gas-phase protolysis Rh(acac)(cod) + CH3CH(CH3)OH → Rh(CH3CH(CH3)O)(cod) + Hacac, Hacac: acetylacetone (enol), acac: acetylacetonate, cod: 1,5-cyclooctadiene | collision-limit rate theory on ωB97M-V//ωB97X-D3(BJ) (remark: this method missed its lab check on rates; no saddle was found, and the real rate may be far lower) | upper bound on log10(k∞/cm³ molecule⁻¹ s⁻¹) at 100 °C -27.0 | upper bound on log10(k∞/cm³ molecule⁻¹ s⁻¹) at 200 °C -23.2 | upper bound on log10(k∞/cm³ molecule⁻¹ s⁻¹) at 300 °C -20.7 | upper bound on log10(k∞/cm³ molecule⁻¹ s⁻¹) at 400 °C -18.9
gas-phase proton-transfer reaction Al(NH₂)F₂ + NH₃ → Al(NH₂)₂F + HF | collision-limit rate theory on PBE0-D3(BJ)//ωB97X-D3(BJ) (remark: the same calculation in ωB97M-V missed its lab check on rates; no saddle was found, and the real rate may be far lower; the pair may be trapped as a complex) | upper bound on log10(k∞/cm³ molecule⁻¹ s⁻¹) at 100 °C -21.7 | upper bound on log10(k∞/cm³ molecule⁻¹ s⁻¹) at 200 °C -19.0 | upper bound on log10(k∞/cm³ molecule⁻¹ s⁻¹) at 300 °C -17.2 | upper bound on log10(k∞/cm³ molecule⁻¹ s⁻¹) at 400 °C -15.9
gas-phase proton-transfer reaction Ni(CH₃O)Cl + CH₃OH → Ni(CH₃O)₂ + HCl | collision-limit rate theory on ωB97M-V//ωB97X-D3(BJ) (remark: this method missed its lab check on rates; no saddle was found, and the real rate may be far lower) | upper bound on log10(k∞/cm³ molecule⁻¹ s⁻¹) at 100 °C -20.9 | upper bound on log10(k∞/cm³ molecule⁻¹ s⁻¹) at 200 °C -18.7 | upper bound on log10(k∞/cm³ molecule⁻¹ s⁻¹) at 300 °C -17.3 | upper bound on log10(k∞/cm³ molecule⁻¹ s⁻¹) at 400 °C -16.3
the gas-phase protolysis ScCp2Cl + N2H4 → Sc(NH2NH)Cp2 + HCl | collision-limit rate theory on r2SCAN-D4//ωB97X-D3(BJ) (remark: the same calculation in ωB97M-V missed its lab check on rates; no saddle was found, and the real rate may be far lower) | upper bound on log10(k∞/cm³ molecule⁻¹ s⁻¹) at 100 °C -22.1 | upper bound on log10(k∞/cm³ molecule⁻¹ s⁻¹) at 200 °C -19.7 | upper bound on log10(k∞/cm³ molecule⁻¹ s⁻¹) at 300 °C -18.1 | upper bound on log10(k∞/cm³ molecule⁻¹ s⁻¹) at 400 °C -16.9